First-principles data

- AgIn$_3$ (#221), Sn dopant on an In site (10-fold site), 1/18 substitution: MS0 substitutional energy 0.08 eV
- BaCaZnSe3 (Cmcm), Sr substituting for Ba, 1 in 6: r²SCAN+SOC (remark: doubtful: it includes the strain energy of another functional's geometry) substitutional energy 0.37 eV
- HfTiSe4 (P2/m), V substituting for Ti, 1 in 4: r²SCAN+D3(BJ) substitutional energy 1.68 eV
- MgCd$_5$S$_6$ (#146), Zn dopant on a Cd site (site 3 of 3), 1/20 substitution: PET-OMat-S (machine-learned potential) substitutional energy -0.21 eV
- InGaNAs (#156), Pb dopant on an In site, 1/9 substitution: PBEsol substitutional energy 1.09 eV
- SrYF$_5$ (#15), Br dopant on a F site (2-fold site), 1/20 substitution: r2SCAN substitutional energy 3.98 eV
- Cd$_5$ZnS$_6$ (#6), Li dopant on a Cd site (site 1 of 5), 1/20 substitution: HSE06 substitutional energy 0.86 eV
- WAlO$_4$ (#12), Ir dopant on a W site, 1/6 substitution: LDA (remark: doubtful: it includes the strain energy of another functional's geometry) substitutional energy 4.71 eV